ordered LaPd2Ga0.5Al1.5 (P-4m2, #115) | PET-OMat-S (machine-learned potential) | compression modulus 92 GPa
Co1 Fe3 V1 Zr1 (R3m, #160) | PET-OMat-S (machine-learned potential) | compression modulus 145 GPa
Co1 Cr4 Zr1 (P4/mmm, #123) | SevenNet-l3i5 (machine-learned potential) | compression modulus 203 GPa
As1 In1 Pd2 Zr2 (I-42d, #122) | GGA-PBEsol | compression modulus 133 GPa